DFT results

rev-vdW-DF2 predicts that CaSn2N2 (R-3m) has a stiffness matrix element C13 of 18.18 GPa, a stiffness matrix element C33 of 32.99 GPa, a stiffness matrix element C44 of 11.24 GPa and a Poisson's ratio (Voigt–Reuss–Hill average) of 0.250.